Computed values

gaseous InH2(OH2)⁺, singlet, cation of: aquadihydridoindium
functional: ωB97X-D3(BJ)
In Hirshfeld charge: 0.83 e
Hirshfeld charge q per single-atom H ligand on the central In: -0.05 e
Hirshfeld charge on the aqua ligand: 0.28 e

zinc-blende AlP (F-43m), B on P's site, charge -2, no free-carrier scattering
functional: HSE06 (partly with r²SCAN force constants) + T-matrix and Boltzmann transport
remark: the same calculation in r2SCAN missed its lab check on dopants that give free carriers; the defect's scattering is probably a little low
lattice thermal conductivity at 300 K for a defect concentration of 1 × 10¹⁷ cm⁻³: 105 W/m·K
lattice thermal conductivity κL (300 K, 1e18 defects/cm³): 105 W/m·K
lattice thermal conductivity at 300 K for a defect concentration of 1 × 10¹⁹ cm⁻³: 101 W/m·K
lattice contribution to the thermal conductivity at 300 K with 1 × 10²⁰ defects per cm³: 81.2 W/m·K
phonon thermal conductivity at 300 K and a defect density of 1 × 10²¹ cm⁻³: 42.9 W/m·K

otherwise bare amorphous HfO2 slab carrying 2.5 adsorbed HBr per nm², reaction HBr(g) → HBr(surface, split or whole), lateral cell area of 1.20 nm²
functional: HSE06//r²SCAN+rVV10
remark: not checked against measurements; a rebuilt layer, which a real surface needn't reach; one patch of a glass that a learned potential made
average ΔE of reaction over the coverage range from zero to the present coverage: -1.81 eV
coverage-averaged reaction energy, 0.8 nm⁻² → this coverage: -1.47 eV

Mo (Im-3m), randomly placed interstitial N atoms, 3.0 per 100 lattice sites
functional: GGA-PBEsol
calculated density: 10.4 g/cm³
volume change relative to the perfect crystal with the same number of lattice sites (uncertainty at least 0.5 percentage points): 1.5 %

Ir substituting for W in free-standing monolayer 2H-WS2
functional: r²SCAN+rVV10+SOC
remark: such values missed their lab check
E(+2/+1) - E_VBM: -0.63 eV
E_CBM - E(+2/+1): 2.34 eV
charge-state transition energy E(+2/+1) on the absolute vacuum scale: -6.35 eV
E(+1/0) - E_VBM: 0.31 eV
donor ionization energy (+1/0): 1.40 eV
charge-state transition energy E(+1/0) on the absolute vacuum scale: -5.42 eV

cassiterite (tin(IV) oxide), N replacing O (N_O), uncharged defect with 1 unpaired spin, mean over directions
functional: HSE06 (partly with r²SCAN force constants) + T-matrix and Boltzmann transport
remark: the same calculation in r2SCAN missed its lab check; leaves out scattering by the defect's spin or reorientation
defect concentration for a 10% reduction in lattice thermal conductivity at 300 K: 4e+20 cm^-3

clean Si0.5Ge0.5(001)-(2×1) strained to Si (−2.0%), reaction SiH4(g) → SiH3* + H* (dissociative adsorption) at the two atoms of one dimer (bare Ge and bare Ge), 2.36 nm² slab cell
functional: RPBE//r²SCAN+rVV10
remark: not checked against measurements; one random arrangement of the alloy
pre-reaction adsorption energy, negative when bound: 0.09 eV
ΔE_rxn from the separated reactants to the product: -0.80 eV

1-methoxy-2-methyl-2-propanol adsorbed on α-cristobalite SiO2(101) with 4.9 single silanols per nm², molecular adsorbate, areal density 0.61 nm⁻²
functional: rev-vdW-DF2//r²SCAN+rVV10
remark: the same calculation in r2SCAN+rVV10 missed its lab check
Ead (negative values indicate attraction to the surface): -1.04 eV

lone Li atom on a free-standing graphene membrane with a 21.8° tilt grain boundary consisting of pentagons and heptagons, at the transition state for crossing the sheet
functional: r²SCAN+rVV10
remark: the spin state depends on the k-mesh
Hirshfeld-partitioned spin magnetization on Li: 0.00 Bohr magnetons
total spin magnetic moment: 0.68 Bohr magnetons

gaseous InCl2(NMe2), name: dichloro(dimethylamido)indium
functional: binary-encounter-Bethe (BEB) theory on Hartree-Fock orbitals with an ωB97M-V threshold
remark: not checked against measurements
total ionisation cross section σ_ion for 10 eV electrons: 0.247 Å²
total ionisation cross section σ_ion for 12 eV electrons: 0.578 Å²
total ionisation cross section σ_ion for 15 eV electrons: 2.21 Å²
total ionisation cross section σ_ion for 20 eV electrons: 6.03 Å²
total ionisation cross section σ_ion for 30 eV electrons: 11.4 Å²
total ionisation cross section σ_ion for 50 eV electrons: 16.0 Å²

beta-trisilicon tetranitride (P6_3/m), Se replacing N (Se_N), 3-coordinate N site, mean N–Si bond length 1.73 Å, spin-only moments 1 μB (charge +2) and 0 μB (charge +1), charge +1 in a higher-lying local minimum
functional: HISS
remark: such barriers missed their lab check, and real ones can be far lower
classical h⁺ capture barrier (CCD curve crossing, q_initial = +1): 0.01 eV
Marcus barrier height for hole trapping at the defect with charge +1: 0.01 eV

Al segregated at the Σ5 (310)[001] symmetric tilt grain boundary in fcc Cu, 1 solute atom per 0.81 nm²
functional: GGA-PBEsol
remark: only its sign in r2SCAN was checked against measurements
Rice-Wang change in work of separation per solute atom, solute left in its as-cleaved position (negative if embrittling): 0.18 eV